DFT results

tetragonal Ca2PdIn8 (space group No. 123) was studied in HSE03, where its bulk modulus equals 47 GPa.
Within DFT-PBEsol, Rh2CuAl8 (space group C2/m) is found to have a bulk modulus of 127 GPa.
Within DFT-PBEsol, tetragonal Ba2MgS2I2 (space group No. 139) is found to have a bulk modulus of 36 GPa.
Within MEAM (force field), tetragonal Mn2Fe2Co3 (space group No. 139) is found to have a bulk modulus of 177 GPa.
monoclinic Sc4Ag2ZnCd (space group No. 12) was studied in PET-OMat-S (machine-learned potential), where its bulk modulus equals 73 GPa.
Within DFT-PBEsol, trigonal RbMnVBr6 (space group No. 149) is found to have a bulk modulus of 16 GPa.
monoclinic K2NiTe2 (space group No. 12) was studied in DFT (r2SCAN), where its bulk modulus equals 26 GPa.
Within PET-MAD-S 1.6 (machine-learned potential), monoclinic ordered Hf3.5Ti0.5Mo3 (space group No. 6) is found to have a bulk modulus of 147 GPa.
MnCoPd2Ni8 (space group P-1) was studied in DFT-PBEsol, where its bulk modulus equals 211 GPa.
hexagonal Au5Al (space group No. 189) was studied in MACE-MPA-0 (machine-learned potential), where its bulk modulus equals 133 GPa.
tetragonal Fe7Co5Pd2 (space group No. 123) was studied in SevenNet-0 (machine-learned potential), where its bulk modulus equals 117 GPa.
tetragonal Ti5CuAl4 (space group No. 123) was studied in PET-OMat-S (machine-learned potential), where its bulk modulus equals 111 GPa.